Simulation summary

When Co9Ni2Si26 (P-3m1) is calculated with r2SCAN, the ΔH_f is -0.3 eV/atom.

We ran r2SCAN on InAl(BO3)2 (R-3) and found that its cell volume per atom is 9 A^3/atom.

We ran G₀W₀@r2SCAN (with r2SCAN's spin-orbit coupling added) on AgBi2O2(PO4) (Pna21) and found that its calculated E_g^dir (G0W0+SOC) is 3.91 eV and its calculated G0W0+SOC direct–fundamental gap difference is 0.00 eV.

We ran r2SCAN on ZrFe3 (R-3m) and found that its D_calc is 7.56 g/cc, its signed distance to the hull of all other phases (positive above) is 21 meV/atom, its cohesive energy per atom is 5.05 eV/atom and its DOS at E_F is 0.40 per eV per atom.

When Zn2BeTe3 (Imm2) is calculated with r2SCAN+rVV10, the ΔH_f is -0.5 eV/atom.

We ran r2SCAN on Ti4WC4N (P63/mmc) and found that its cell volume per atom is 10 A^3/atom.

We ran r2SCAN on PdInSb (Cmce) and found that its modulus of elasticity in shear is 28 GPa and its modulus of elasticity in tension is 76 GPa.

When DyRu2Ge2 (I4/mmm) is calculated with r2SCAN, the modulus of elasticity in shear is 66 GPa and the modulus of elasticity in tension is 173 GPa.

We ran r2SCAN on WCrAs4 (C2/m) and found that its ΔH_f is -0.1 eV/atom.

We ran r2SCAN on the (120) surface of WMoCo2B2 (Pmn21) (spin polarisation off) and found that its work function φ is 5.0 eV.

We ran r2SCAN on Co3RuPd2 (P4/mmm) and found that its calculated band gap is 0.0 eV.

We ran r2SCAN+rVV10 on Y7SbI24 (R3) and found that its modulus of elasticity in shear is 7 GPa and its modulus of elasticity in tension is 19 GPa.